Calculated properties

crystal  space group  system  theory  calculated direct gap Eg,dir [eV]
Al4 In2 P3 Sb3  P3m1  -3% biaxial strain in the (0001) plane, other dimensions held  SCAN0  1.105
Hg4 Pb1 S3 Se2  Imm2  -  HSE06  0.733